First-principles data

DFT (PBEsol) gives Au_4 supported on non-terminated Ge(100) with a p(2×2) buckled-dimer structure (no reaction with the surface) (remark: the same calculation in r2SCAN+rVV10 missed its lab check; rests on an intact structure that is metastable against reacting with the surface; the flat form isn't level) an energy of the heaped or upright form less the flat-lying form of 0.59 eV. RPBE + Boltzmann transport gives CrB-type scandium monosilicide (remark: the same calculation in r2SCAN missed its lab check) an a-axis phonon-limited resistivity at 295 K of 50.6 μΩ-cm, an electrical resistivity due to phonon scattering at 295 K, current along b of 31.9 μΩ-cm, a ρ_c(295 K), phonon-limited of 9.31 μΩ-cm and a directionally averaged electron-phonon resistivity at 295 K of 18.9 μΩ-cm. r²SCAN+rVV10 predicts that wurtzite Al0.75Sc0.25N with Ge on 6.25% of the cation sites and compensating vacancies on 2.08% of the cation sites (stress-free, one quasi-random Al32Sc12Ge3N48 cell) has a mean atomic charge of Al from Bader analysis of 2.50 e, a mean atomic charge of Sc from Bader analysis of 1.89 e, a mean atomic charge of Ge from Bader analysis of 2.05 e and a mean atomic charge of N from Bader analysis of -2.26 e. PBE0-D3(BJ) gives gaseous CF2CCHC(CF2)OH a maximum C-F bond length of 1.32 angstrom.